DFT results

Compound, Symmetry, System, Method, Remark, Result
NaBrF2, P63/mmc, -, r2SCAN meta-GGA, -, reciprocal of the direction-averaged inverse hole effective mass 1.320 m0
alpha-titanium, -, +1.8% [0001]/[11-20] shear strain, HSE03, -, electronic DOS in a window of about ±0.2 eV centered on the Fermi energy 0.670 states/eV per atom; Fermi velocity averaged over the Fermi surface 3.739 10⁵ m/s; strain energy Es 1.197 meV per atom; stress in shear 1.186 GPa
chalcopyrite GaAlN2, -, "-2.25% biaxial strain parallel to (001), zero out-of-plane strain", HSE06 hybrid DFT, -, theoretical band-gap energy 4.66 eV
Na2CsNbO4, I-42m, "-3% biaxial strain parallel to (001), zero out-of-plane strain", vdW-DF3-opt2, -, theoretical lowest direct band-gap energy E_dir 3.959 eV
BaAl2TiO6, R-3, -, DFT (PBEsol), -, elastic stiffness coefficient c33 204.5 GPa; elastic stiffness coefficient c44 23.93 GPa; VRH Poisson's ratio 0.295; longitudinal wave velocity of the polycrystalline aggregate 6.783 km s⁻¹; shear sound speed (polycrystalline) 3.660 km s⁻¹; Debye temperature from elastic constants 513.0 K
Al5P2As2Sb, R3m, -, DFT (PBEsol), -, Debye temperature from elastic constants 394.8 K
Li5Pt, P-62m, -, MACE-MPA-0 (machine-learned potential), -, isotropic shear modulus μ (Hill approximation) 10.73 GPa; E_VRH 28.51 GPa; elastic stiffness coefficient c11 36.80 GPa; elastic stiffness coefficient c12 23.13 GPa; elastic stiffness coefficient c13 16.37 GPa; elastic stiffness coefficient c33 68.50 GPa
CsRbAuBi, Ama2, at the lattice parameters of CsKAuBi, r2SCAN meta-GGA, doubtful, static relative permittivity 11.8